Simulation summary

Pb2CdSe3 [#164]
functional: PET-MAD-S 1.6 (machine-learned potential)
ΔHf: -0.67 eV/atom

bismuth(III) oxybromide [#62], +2.25% biaxial strain in the (001) plane
functional: HSEsol
calculated direct band gap: 3.765 eV
measured: unstrained BiOBr (P4/nmm): smallest direct gap = 3.0 eV (293 K, optical absorption)

Ge3Si3N8 [#174], +3% biaxial strain in the (0001) plane
functional: PET-OMAD-S (machine-learned potential)
atomic volume: 11.9 Å3/atom

Ba2ZrSnO6 [P4/mmm]
functional: WC
remark: doubtful
hole effective mass mh* harmonically averaged over directions: 1.148 m_e

MgZn3Se2Te2 [#156], +2.4% biaxial strain in the (0001) plane
functional: PET-OMat-S (machine-learned potential)
strain energy: 8.404 meV per atom
mean biaxial stress (tension positive): 1.958 GPa

hexagonal lanthanum sesquioxide [#164], +1.5% biaxial strain in the (0001) plane
functional: PBEsol
lattice strain Δd/d0 of the (0001) planes: -1.959 %

InAl2P3 [#156]
functional: PBE
unit-cell edge length a: 3.995 Å
c: 9.807 Å
crystal density: 3.205 g cm⁻³
avg. NN distance rNN: 2.407 Å
minimum distance from Al to its nearest neighbors: 2.367 Å
distance from aluminum to the furthest atom in its first coordination sphere: 2.425 Å

TiVO4 [#109]
functional: PBEsol
unit-cell edge length a: 6.444 Å
c: 5.803 Å
crystal density: 4.489 g cm⁻³
avg. NN distance rNN: 1.855 Å
minimum distance from O to its nearest neighbors: 1.841 Å
distance from oxygen to the furthest atom in its first coordination sphere: 2.057 Å

Ti3Co3Ge2Si [#174], +1% biaxial strain in the (0001) plane
functional: PBEsol
atomic volume: 13.2 Å3/atom

K2PbCdCl6 [#123]
functional: PBEsol
crystal density: 3.215 g cm⁻³
avg. NN distance rNN: 2.817 Å
unit-cell edge length a: 5.444 Å
c: 10.64 Å
mean K-site bond distance (CN = 12): 3.829 Å

gamma′-Fe4C, +1% biaxial strain in the (001) plane
functional: PBE
density of states at the Fermi energy: 1.172 states/eV per atom
electron spin polarization in an energy window around EF: -80.96 %
maximum site-projected spin moment: 3.079 μB
strain energy: 2.321 meV per atom
mean biaxial stress (tension positive): 3.363 GPa

Cd2InVO6 [#12], +1% uniaxial strain along [001]
functional: PBEsol
strain energy: 0.786 meV per atom
uniaxial stress (+ tensile, − compressive): 2.318 GPa

AgAlTe2O8 [#13]
functional: r2SCAN
mean Te-site bond distance (CN = 6): 1.969 Å

WMoS3Se [#156], -1.5% biaxial strain in the (0001) plane
functional: PBE+D3(BJ)
remark: without LO-TO splitting
highest phonon wavenumber at q = 0 (without LO–TO splitting): 468 1/cm

silver(I) tellurite [#12], -1% uniaxial strain along [100]
functional: PBEsol
distance from silver to the furthest atom in its first coordination sphere: 2.435 Å
average lateral strain: 0.379 %

GdO [R3m]
functional: PBE
maximum site-projected spin moment: 6.766 μB